Crystal; Space group; Case; Method; Result
Cr8Ru; I4/mmm; -; HSE12; theoretical band gap 0.00 eV
Al2MoW4; R-3m; -; r2SCAN; volume 15.6 Å³ per atom
TiRh2Si; I4/mmm; neutral Si vacancy, 32-atom cell, from the pure elements; PET-MAD-S 1.6 (machine-learned potential); defect formation energy 1.93 eV
RbSrCl3; Pnma; (001) surface, 7.6 Å film; HISS; theoretical band gap 6.42 eV
CaAuSb; P6_3mc; -; PBEsol; energy of formation -0.84 eV per atom
Ca2Pt3PdSi4; C222; antimony on the silicon site (site 2 of 3), 1 out of 12; r2SCAN; density of states within about 0.4 eV of the Fermi level 0.407 states/eV per atom
MgAgBi; P4/nmm; (001) facet, t_film = 6.9 Å; r2SCAN; surface energy 0.31 J/m²
Y5Si3; P6_3/mcm; titanium on the yttrium site (15-fold site), 1 out of 20; vdW-DF-cx; density of states within about 0.4 eV of the Fermi level 0.690 states/eV per atom